Calculated properties

Compound & Space group & Functional & Remark & Total magnetic moment per atom [μB/atom] \\
\hline
Cu1 Gd1 K2 Mo2 O10 & P$\bar{1}$ & r2SCAN meta-GGA & the magnetic order is undecided & 0.00 \\
As1 Mn4 Sb1 & P4mm & r2SCAN meta-GGA & - & 0.00 \\